Simulation summary

| Formula | Symmetry | Case | Method | Remark | Result |
|---|---|---|---|---|---|
| WC | P-6m2 | Na migration by the vacancy mechanism, on W's site, paired with a vacancy of W | r2SCAN | - | Bader charge of Na (at the transition state) 0.75 e; magnetic moment of Na (at the transition state) 0.0 μB; relaxation volume (at the transition state) 0.1 Å³; shortest Na-C distance (at the transition state) 2.19 Å; shortest Na-W distance (at the transition state) 2.47 Å |
| bixbyite In2O3 | Ia-3 | Na substitutional on In (NaIn), charge 0, on the In site with 6 O at 2.13 to 2.23 Å, atom: Na with 6 O at 2.22 to 2.31 Å, part of the defect | r2SCAN | - | Bader charge of Na (ground state) 0.85 e |
| borosilicate glass with four B for every 15 Si, containing one interstitial Na atom | - | defect charge +1, energetically preferred site of each cell, arithmetic mean over cells | r2SCAN | the glass is a bond-switching model | Bader charge of Na 0.93 e; net spin moment 0 μB |
| Na_i in a-SiOCN:H (11% H) | - | defect charge +1, energetically preferred site of each cell, arithmetic mean over cells | r2SCAN | the glass is a bond-switching model | Bader charge of Na 0.92 e; net spin moment 0 μB |
| single Na atom on freestanding 1H-phase MoSe2 monolayer with two Se vacancies on opposite faces at nearest sites | - | where the adatom comes to rest | r2SCAN+rVV10 | - | Bader charge of Na 0.88 e; Hirshfeld moment of Na 0.00 μB; net spin moment 1 μB; shortest Na-Mo distance 3.29 Å |
| Ge | Fd-3m | interstitial sodium at a coherent (111) twin boundary, q = +1 | r2SCAN (VASP) | - | Bader charge of Na (on the lowest site in the fault) 0.8 e; shortest Na-Ge distance (on the lowest site in the fault) 2.739 Å; Bader charge of Na (far from the fault) 0.8 e; shortest Na-Ge distance (far from the fault) 2.606 Å |
| one Na atom on a free-standing trigonal-prismatic (1H) MoS2 monolayer missing one S atom from its upper face | - | adsorption geometry, approach from the underside | r2SCAN+rVV10 | - | Bader charge of Na 0.91 e; Hirshfeld moment of Na 0.00 μB; net spin moment 1 μB; shortest Na-S distance 2.73 Å |
| interstitial Na in amorphous Ta3N5 | - | q = +1, mean over supercells | r2SCAN | a learned potential made the glass | Bader charge of Na (at the start of migration) 0.88 e; net spin moment (at the start of migration) 0 μB; distance from Na to its nearest atom (at the start of migration) 2.37 Å; strain energy of the glass (at the start of migration) 0.28 eV |
| InP | F-43m | interstitial sodium at a coherent (111) twin boundary, rotation twin, q = +1 | r2SCAN (VASP) | - | Bader charge of Na (on the lowest site in the fault) 0.8 e; shortest Na-P distance (on the lowest site in the fault) 2.774 Å; Bader charge of Na (far from the fault) 0.8 e; shortest Na-P distance (far from the fault) 2.624 Å |
| single Na atom on a freestanding h-BN sheet, one layer thick, with a divacancy | - | where the adatom comes to rest | r2SCAN+rVV10 | - | Bader charge of Na 0.89 e; Hirshfeld moment of Na 0.01 μB; net spin moment 1 μB; shortest Na-N distance 2.26 Å |
| one Na atom on a free-standing trigonal-prismatic (1H) MoTe2 monolayer missing one Te atom from its upper face | - | adsorbed from above | r2SCAN+rVV10 | - | Bader charge of Na 0.85 e; Hirshfeld moment of Na 0.01 μB; net spin moment 1 μB; shortest Na-Mo distance 3.30 Å |
| interstitial Na in amorphous Zn2SiO4 | - | q = +1, mean over supercells | r2SCAN | a learned potential made the glass | Bader charge of Na (at the transition state of migration) 0.86 e; net spin moment (at the transition state of migration) 0 μB; distance from Na to its nearest atom (at the transition state of migration) 2.10 Å; strain energy of the glass (at the transition state of migration) 1.11 eV |
| interstitial Na in amorphous TiSi2O6 | - | q = +1, mean over supercells | r2SCAN | a learned potential made the glass | Bader charge of Na (at the start of migration) 0.92 e; net spin moment (at the start of migration) 0 μB; distance from Na to its nearest atom (at the start of migration) 2.41 Å; strain energy of the glass (at the start of migration) 0.41 eV |
| lone Na atom on free-standing graphene with a six-atom hole made by deleting a single ring | - | where the adatom comes to rest | r2SCAN+rVV10 | - | Bader charge of Na 0.86 e; Hirshfeld moment of Na 0.01 μB; net spin moment 1 μB; shortest Na-C distance 2.52 Å |
| interstitial Na in amorphous Nb2O5 | - | q = +1, mean over supercells | r2SCAN | a learned potential made the glass | Bader charge of Na (at the transition state of migration) 0.88 e; net spin moment (at the transition state of migration) 0 μB; distance from Na to its nearest atom (at the transition state of migration) 2.13 Å; strain energy of the glass (at the transition state of migration) 0.74 eV |
| AlP | F-43m | Na in an interstitial site at the intrinsic (111) stacking fault, q = +1 | r2SCAN (VASP) | - | Bader charge of Na (on the lowest site in the fault) 0.8 e; shortest Na-P distance (on the lowest site in the fault) 2.613 Å; Bader charge of Na (far from the fault) 0.8 e; shortest Na-Al distance (far from the fault) 2.578 Å |
| interstitial Na in amorphous La2O3 | - | q = +1, mean over supercells | r2SCAN | a learned potential made the glass | Bader charge of Na (at the start of migration) 0.85 e; net spin moment (at the start of migration) 0 μB; distance from Na to its nearest atom (at the start of migration) 2.31 Å; strain energy of the glass (at the start of migration) -0.44 eV |
| GaAs | F-43m | interstitial sodium at a (110) antiphase domain boundary, after a lateral shift from the ideal structure, charge state +1 | r2SCAN (VASP) | - | Bader charge of Na (on the lowest site in the fault) 0.8 e; shortest Na-Ga distance (on the lowest site in the fault) 2.617 Å; Bader charge of Na (far from the fault) 0.8 e; shortest Na-Ga distance (far from the fault) 2.644 Å |
| interstitial Na in a-C:H (36 at.% H) | - | defect charge +1, energetically preferred site of each cell, arithmetic mean over cells | r2SCAN | the glass is a bond-switching model | Bader charge of Na 0.88 e; net spin moment 0 μB |
| an extra Na atom in porous organosilicate glass (SiCOH) with two methyl groups to three Si | - | charge 0, mean over cells | r2SCAN | the glass is a bond-switching model | Bader charge of Na (at the transition state of migration) 0.23 e; net spin moment (at the transition state of migration) 1 μB; distance from Na to its nearest atom (at the transition state of migration) 3.06 Å; strain energy of the glass (at the transition state of migration) 0.02 eV |
| interstitial Na in amorphous InGaZnO4 | - | q = +1, mean over supercells | r2SCAN | a learned potential made the glass | Bader charge of Na (at the transition state of migration) 0.85 e; net spin moment (at the transition state of migration) 0 μB; distance from Na to its nearest atom (at the transition state of migration) 2.09 Å; strain energy of the glass (at the transition state of migration) 1.97 eV |
| CoSi2 | Fm-3m | Na migration by the vacancy mechanism, on Si's site, paired with a vacancy of Si | r2SCAN | - | Bader charge of Na (at the transition state) 0.76 e; magnetic moment of Na (at the transition state) 0.0 μB; relaxation volume (at the transition state) 4.6 Å³; shortest Na-Co distance (at the transition state) 2.43 Å; shortest Na-Si distance (at the transition state) 2.58 Å |
| ZrN | Fm-3m | Na diffusion via vacancies, on the Zr sublattice, in a pair with one Zr vacancy | r2SCAN | - | Bader charge of Na (at the transition state) 0.81 e; magnetic moment of Na (at the transition state) 0.0 μB; relaxation volume (at the transition state) 2.9 Å³; shortest Na-N distance (at the transition state) 2.22 Å; shortest Na-Zr distance (at the transition state) 2.55 Å |
| Na-for-Ti substitution in amorphous TiSi | - | average over sites | r2SCAN | a learned potential made the glass | Bader charge of Na 0.76 e; Bader volume of Na 7.3 Å³; magnetic moment of Na 0.0 μB; distance from Na to its nearest atom 2.69 Å |
| α-quartz SiO2 | P3221 | Na-Ge pair (Na_i–Ge_Si), charge +1, atom: Na with 6 O at 2.18 to 2.50 Å and 2 Si at 2.79 to 2.82 Å, part of the defect | r2SCAN | - | Bader charge of Na (ground state) 0.87 e |
| an extra Na atom in amorphous TeO2 | - | charge +1, mean over cells' lowest sites | r2SCAN | a learned potential made the glass | Bader charge of Na 0.89 e; net spin moment 0 μB |
| single Na atom on a freestanding hexagonal-phase SiO2 bilayer, pristine | - | where the adatom comes to rest | r2SCAN+rVV10 | - | Bader charge of Na 0.73 e; Hirshfeld moment of Na 0.23 μB; net spin moment 1 μB; shortest Na-O distance 2.73 Å; shortest Na-Si distance 3.38 Å |
| interstitial Na in amorphous Si4O5N2 | - | q = 0, mean over supercells | r2SCAN | a learned potential made the glass; charge or spin leaves the guest in some cells | Bader charge of Na (at the start of migration) 0.91 e; net spin moment (at the start of migration) 1 μB; distance from Na to its nearest atom (at the start of migration) 2.32 Å; strain energy of the glass (at the start of migration) 2.82 eV |
| interstitial Na in amorphous SrTiO3 | - | defect charge +1, energetically preferred site of each cell, arithmetic mean over cells | r2SCAN | a learned potential made the glass | Bader charge of Na 0.88 e; net spin moment 0 μB |
| interstitial Na in amorphous TiN | - | starting positions at the largest voids, after relaxation, mean over sites | r2SCAN | a learned potential made the glass | Bader charge of Na (at the easiest hop's saddle) 0.78 e; Bader volume of Na (at the easiest hop's saddle) 6.8 Å³; magnetic moment of Na (at the easiest hop's saddle) 0.0 μB; distance from Na to its nearest atom (at the easiest hop's saddle) 2.14 Å |
| an extra Na atom in amorphous Ta75Si25 | - | relaxed from the largest voids, mean over sites | r2SCAN | a learned potential made the glass | Bader charge of Na (at rest) 0.70 e; Bader volume of Na (at rest) 6.7 Å³; magnetic moment of Na (at rest) 0.0 μB; distance from Na to its nearest atom (at rest) 2.54 Å |